Calculated properties

We ran DD-RSH-CAM on Au in an interstitial position (Au_i) in Pb2ZrTiO6 (space group No. 160) and found that its distance from the Au atom to its nearest neighbour, O (charge +5) is 1.97 Å, its distance from the Au atom to its nearest neighbour, O (charge +3) is 1.99 Å, its distance from the Au atom to its nearest neighbour, O (charge +1) is 2.09 Å and its distance from the Au atom to its nearest neighbour, O (charge -1) is 2.40 Å.

We ran hybrid DFT (HSE06) on Au in an interstitial position (Au_i) in MgZnO2 (space group No. 26) (ordered phase of the alloy) and found that its distance from the Au atom to its nearest neighbour, O (charge +2) is 1.97 Å and its distance from the Au atom to its nearest neighbour, O (charge +1) is 1.96 Å.